r²SCAN run on amorphous phase of In-Ga-Zn-O with 3:2:1 cation stoichiometry, Ga atom (neighbours O at 1.85, 1.88 and 1.89 Å; H at 1.64 Å; nearest metal Zn at 3.03 Å; 1.64 Å from the defect) at an O vacancy holding one H (charge +1; as H on metal; the missing O was bonded to 1 Ga and 3 Zn; nearest metals Ga at 1.8 Å, Zn at 2.1 Å, Zn at 2.4 Å, Zn at 2.5 Å and In at 3.2 Å) (remark: not checked against measurements; a learned potential made the glass; without the cell's charged background, about 0.2 eV higher per unit of positive charge; with the core hole its sign may differ) finished: initial-state Ga 1s binding-energy shift (relative to its element's mean in the defect-free film) = 0.29 eV, initial-state Ga 1s binding-energy shift (relative to the same atom without the defect) = 0.34 eV
r²SCAN run on amorphous Ga-Zn oxide (Ga:Zn = 2:1), Ga atom (bonded to 4 O; 3.71 Å from the defect) at an O vacancy (charge +2; the missing O was bonded to 3 Ga; nearest metals Ga at 2.0 Å, Ga at 2.5 Å, Ga at 3.1 Å, Ga at 3.5 Å and Ga at 3.5 Å) (remark: not checked against measurements; a learned potential made the glass; without the cell's charged background, about 0.2 eV higher per unit of positive charge; with the core hole its sign may differ) finished: initial-state Ga 1s binding-energy shift (relative to its element's mean in the defect-free film) = -0.23 eV, initial-state Ga 1s binding-energy shift (relative to the same atom without the defect) = -0.17 eV
r²SCAN run on amorphous In-Ga oxide (In:Ga = 1:2), Ga atom (bonded to 5 O; to 4 O without the defect; 3.21 Å from the defect) at an O vacancy (charge 0; the missing O was bonded to 3 Ga; nearest metals Ga at 1.5 Å, Ga at 1.5 Å, Ga at 2.4 Å, Ga at 3.0 Å and Ga at 3.0 Å) (remark: not checked against measurements; a learned potential made the glass; with the core hole its sign may differ) finished: initial-state Ga 1s binding-energy shift (relative to its element's mean in the defect-free film) = -0.69 eV, initial-state Ga 1s binding-energy shift (relative to the same atom without the defect) = -0.34 eV
r²SCAN run on melt-quenched amorphous InGaZnO4 (quench rate 3 K/ps), Ga atom (bonded to 4 O; 3.30 Å from the defect) at an O vacancy (charge 0; the missing O was bonded to 1 In, 1 Ga and 1 Zn; nearest metals Zn at 1.5 Å, In at 1.6 Å, Ga at 2.6 Å, Ga at 3.3 Å and In at 3.7 Å) (remark: not checked against measurements; a learned potential made the glass; with the core hole its sign may differ) finished: initial-state Ga 1s binding-energy shift (relative to its element's mean in the defect-free film) = 0.01 eV, initial-state Ga 1s binding-energy shift (relative to the same atom without the defect) = -0.14 eV
r²SCAN run on amorphous phase of In-Ga-Zn-O with 1:2:1 cation stoichiometry, Ga atom (bonded to 4 O; 3.66 Å from the defect) at an O vacancy holding one H (charge +1; as H on metal; the missing O was bonded to 2 Ga and 1 Zn; nearest metals Ga at 1.6 Å, Zn at 2.6 Å, Ga at 2.7 Å, Ga at 2.9 Å and Ga at 3.1 Å) (remark: not checked against measurements; a learned potential made the glass; without the cell's charged background, about 0.2 eV higher per unit of positive charge; with the core hole its sign may differ) finished: initial-state Ga 1s binding-energy shift (relative to its element's mean in the defect-free film) = 0.18 eV, initial-state Ga 1s binding-energy shift (relative to the same atom without the defect) = -0.12 eV
r²SCAN run on amorphous phase of In-Ga-Zn-O with 2:3:1 cation stoichiometry, Ga atom (bonded to 5 O; 2.82 Å from the defect) at interstitial H (charge +1; as a hydroxyl; nearest metals Ga at 2.4 Å, Ga at 2.6 Å, In at 2.7 Å, Ga at 2.8 Å and Ga at 3.0 Å) (remark: not checked against measurements; a learned potential made the glass; without the cell's charged background, about 0.2 eV higher per unit of positive charge; with the core hole its sign may differ) finished: initial-state Ga 1s binding-energy shift (relative to its element's mean in the defect-free film) = 0.37 eV, initial-state Ga 1s binding-energy shift (relative to the same atom without the defect) = 0.02 eV
r²SCAN run on amorphous phase of In-Ga-Zn-O with 1:4:1 cation stoichiometry, Ga atom (bonded to 5 O; to 4 O without the defect; 2.53 Å from the defect) at interstitial H (charge -1; as a hydroxyl; nearest metals Ga at 2.3 Å, Ga at 2.5 Å, Ga at 2.5 Å, Ga at 2.6 Å and Ga at 2.7 Å) (remark: not checked against measurements; a learned potential made the glass; it may ionize in a larger cell; metals trap two of the electrons, and in HSE06 such forms are almost never as stable as charge +1; without the cell's charged background, about 0.2 eV higher per unit of positive charge; with the core hole its sign may differ) finished: initial-state Ga 1s binding-energy shift (relative to its element's mean in the defect-free film) = 0.42 eV, initial-state Ga 1s binding-energy shift (relative to the same atom without the defect) = 0.43 eV
r²SCAN run on amorphous Ga-Zn oxide (Ga:Zn = 5:1), Ga atom (bonded to 4 O; 3.61 Å from the defect) at an O vacancy (charge +2; the missing O was bonded to 2 Ga and 1 Zn; nearest metals Zn at 2.1 Å, Ga at 2.4 Å, Ga at 2.6 Å, Ga at 2.9 Å and Ga at 3.2 Å) (remark: not checked against measurements; a learned potential made the glass; without the cell's charged background, about 0.2 eV higher per unit of positive charge; with the core hole its sign may differ) finished: initial-state Ga 1s binding-energy shift (relative to its element's mean in the defect-free film) = -0.13 eV, initial-state Ga 1s binding-energy shift (relative to the same atom without the defect) = -0.12 eV